Cr₂USe₆ (C2/m) by r2SCAN+rVV10 -> centre of gravity of the occupied Se 4p states with respect to the Fermi energy -2.35 eV
Ca2In2Bi3 (C2/m) by r2SCAN+rVV10 -> centre of gravity of the occupied Bi 6p states with respect to the Fermi energy -2.05 eV
ScZrCSe (P6̄m2) by r2SCAN meta-GGA -> centre of gravity of the occupied Se 4p states with respect to the Fermi energy -4.17 eV
NbMo₂Se₄S₂ (R3m) by r2SCAN+rVV10 -> centre of gravity of the occupied S 3p states with respect to the Fermi energy -3.20 eV
In₂CrS₄ (Imma) by r2SCAN meta-GGA -> centre of gravity of the occupied S 3p states with respect to the Fermi energy -4.11 eV
C₈H₆Br₂I₃S₆ (Cmcm) by r2SCAN+rVV10 -> centre of gravity of the occupied I 5p states with respect to the Fermi energy -2.38 eV, n(Br 4p) per atom summed over filled states 4.9, centre of gravity of the occupied Br 4p states with respect to the Fermi energy -4.40 eV
Cs₂TlAg₂Br₇ (I4/mmm) by r2SCAN+rVV10 -> centre of gravity of the occupied Ag 4d states with respect to the Fermi energy -3.79 eV, n(Br 4p) per atom summed over filled states 5.5, centre of gravity of the occupied Br 4p states with respect to the Fermi energy -1.96 eV
Sn₅Sb₄Se (I4/mmm) by r2SCAN+rVV10 -> centre of gravity of the occupied Sb 5p states with respect to the Fermi energy -3.02 eV, n(Se 4p) per atom summed over filled states 4.5, centre of gravity of the occupied Se 4p states with respect to the Fermi energy -3.37 eV
Y₄SbTe₃ (I4/mmm) by r2SCAN+rVV10 -> centre of gravity of the occupied Te 5s states with respect to the Fermi energy -12.95 eV, n(Te 5p) per atom summed over filled states 4.5, centre of gravity of the occupied Te 5p states with respect to the Fermi energy -4.65 eV
UBi (R3̄m) by r2SCAN+rVV10 -> centre of gravity of the occupied Bi 6p states with respect to the Fermi energy -2.42 eV
Y₇Sn₃C₂ (I4/mmm) by r2SCAN meta-GGA -> centre of gravity of the occupied C 2p states with respect to the Fermi energy -2.53 eV
Y2MgInC (P4/mmm) by r2SCAN meta-GGA -> centre of gravity of the occupied C 2p states with respect to the Fermi energy -1.94 eV
Th₂BeSiC (P2₁/m) by r2SCAN meta-GGA -> centre of gravity of the occupied C 2p states with respect to the Fermi energy -2.68 eV
Y₄Bi₃As (Cmmm) by r2SCAN+rVV10 -> centre of gravity of the occupied As 4s states with respect to the Fermi energy -10.66 eV, n(As 4p) per atom summed over filled states 4.0, centre of gravity of the occupied As 4p states with respect to the Fermi energy -2.66 eV
MgSnSb (Cm) by r2SCAN+rVV10 -> centre of gravity of the occupied Sb 5p states with respect to the Fermi energy -2.29 eV
Y6SbSe5 (C2/m) by r2SCAN+rVV10 -> centre of gravity of the occupied Se 4p states with respect to the Fermi energy -5.23 eV
Li₄CuPu₃Se₈ (C2/m) by r2SCAN meta-GGA -> centre of gravity of the occupied Se 4p states with respect to the Fermi energy -2.56 eV
La4SbTe2S (P2/m) by r2SCAN+rVV10 -> centre of gravity of the occupied Sb 5p states with respect to the Fermi energy -2.52 eV, n(Te 5s) per atom summed over filled states 1.6, centre of gravity of the occupied Te 5s states with respect to the Fermi energy -11.99 eV, n(Te 5p) per atom summed over filled states 4.4, centre of gravity of the occupied Te 5p states with respect to the Fermi energy -3.72 eV, n(S 3p) per atom summed over filled states 4.5
Ba₂GaAsP (Pmmn) by r2SCAN+rVV10 -> centre of gravity of the occupied As 4s states with respect to the Fermi energy -10.26 eV, n(As 4p) per atom summed over filled states 4.5, centre of gravity of the occupied As 4p states with respect to the Fermi energy -2.06 eV, n(P 3p) per atom summed over filled states 4.2, centre of gravity of the occupied P 3p states with respect to the Fermi energy -2.75 eV
AgPbBr₄ (P2₁/c) by r2SCAN+rVV10 -> centre of gravity of the occupied Br 4p states with respect to the Fermi energy -2.04 eV
LaScS₂ (R3̄m) by r2SCAN meta-GGA -> centre of gravity of the occupied S 3p states with respect to the Fermi energy -5.02 eV
Pd3In2Bi2 (R-3m) by r2SCAN+rVV10 -> centre of gravity of the occupied Bi 6s states with respect to the Fermi energy -10.64 eV, n(Bi 6p) per atom summed over filled states 3.0, centre of gravity of the occupied Bi 6p states with respect to the Fermi energy -2.95 eV
NaAuSnTe₂ (P2/c) by r2SCAN+rVV10 -> centre of gravity of the occupied Te 5s states with respect to the Fermi energy -11.39 eV, n(Te 5p) per atom summed over filled states 4.6, centre of gravity of the occupied Te 5p states with respect to the Fermi energy -2.66 eV
Ta₃C₂As (P6₃/mmc) by r2SCAN meta-GGA -> centre of gravity of the occupied As 4p states with respect to the Fermi energy -4.55 eV